hexagonal palladium silicide [P-62m], La diffusion by exchange with a vacancy, at a Pd lattice site with a paired Pd vacancy, rich limits bounded by the pure elements or by spontaneously forming vacancies, no competing compounds included by r²SCAN (remark: this method missed its lab check; the whole cell distorts, so it may depend on the cell's size; diffusion in real samples may be far faster) => activation energy for diffusion including vacancy formation in the palladium-rich limit 2.34 eV, activation energy for diffusion including vacancy formation in the silicon-rich limit 1.30 eV
hexagonal tantalum nitride [P-62m], Fe diffusion by exchange with a vacancy, at a Ta lattice site with a paired Ta vacancy, rich limits bounded by the pure elements or by spontaneously forming vacancies, no competing compounds included by optB86b-vdW on r2SCAN geometries (remark: the same calculation in r2SCAN missed its lab check; may not be converged with the cell's size; diffusion in real samples may be far faster) => activation energy for diffusion including vacancy formation in the tantalum-rich limit 6.58 eV, activation energy for diffusion including vacancy formation in the nitrogen-rich limit 3.90 eV
PtAl2 [Fm-3m], Sn migration by the vacancy mechanism, on Al's site, paired with a vacancy of Al, rich limits set by the pure elements or spontaneous vacancies, ignoring other compounds by RPBE on r2SCAN geometries (remark: the same calculation in r2SCAN missed its lab check; diffusion in real samples may be far faster) => activation energy for diffusion including vacancy formation in the platinum-rich limit 1.51 eV, activation energy for diffusion including vacancy formation in the aluminum-rich limit 2.83 eV
cubic ScAl [Pm-3m], Mg diffusion by exchange with a vacancy, at an Al lattice site with a paired Al vacancy, rich limits bounded by the pure elements or by spontaneously forming vacancies, no competing compounds included by PBEsol on r2SCAN geometries (remark: the same calculation in r2SCAN missed its lab check; the whole cell distorts, so it may depend on the cell's size; an upper bound; diffusion in real samples may be far faster) => activation energy for diffusion including vacancy formation in the scandium-rich limit 3.31 eV, activation energy for diffusion including vacancy formation in the aluminum-rich limit 4.24 eV